Calculated properties

Within PET-MAD-S 1.6 (machine-learned potential), Nb$_{7}$Mo (space group Pm-3, cubic) is found to have a lowest optical phonon at the zone centre (negative if imaginary) of 110.1 cm⁻¹.
YGa$_{4}$AlN$_{6}$ (space group P3m1, trigonal) was studied in PET-OMAD-S (machine-learned potential), where its lowest optical phonon at the zone centre (negative if imaginary) equals -27.91 cm⁻¹.
Within PBEsol+D3, BPS$_{4}$ (space group I222, orthorhombic) (+3.6% biaxial strain in the (001) plane) is found to have a lowest optical phonon at the zone centre (negative if imaginary) of 91.11 cm⁻¹.
pyrite-type MgTe$_{2}$ was studied in LDA, where its lowest optical phonon at the zone centre (negative if imaginary) equals 53.37 cm⁻¹.